Sn at the Al position (Sn_{Al}) (5-fold site) in LaAgAl3 (I4mm, tetragonal) (1 in 27) was studied in r2SCAN+D3(BJ) (remark: doubtful), where its substitutional energy equals 0.01 eV.

Within MACE-MPA-0 (machine-learned potential), CoAgCuIn (P3m1, trigonal) is found to have a V/N of 17.3 Å^3/atom.

Within bond-order (force field), CdTe is found to have a frequency of the highest optical mode at Γ in the computed cell of 184.5 cm^-1.

Within PBE0@PBE, a slab model of the (110) surface of AlAs (about 14 Å thick) is found to have a calculated energy band gap of 2.08 eV.

A neutral Se vacancy (V_{Se}) in a sheet of GaSe (36-atom cell, Se-rich) was studied in PET-OMat-S (machine-learned potential), where its defect formation energy equals 2.70 eV.

Within DFT (LDA), TlGaGe2Te2 (R3m) is found to have a lowest Γ-point phonon frequency excluding acoustic modes (imaginary reported as negative) of 30.62 cm^-1.

Within TPSS, a neutral W vacancy (V_{W}) in NbW2 (I4/mmm, tetragonal) (27-atom cell) is found to have a DOS within ~0.4 eV of E_F of 0.577 states/eV per atom.

Within DFT-PBEsol, a CoCu3(11-20) slab (R-3m, rhombohedral) (3.7 Å film) is found to have an E_vac − E_F of 4.54 eV.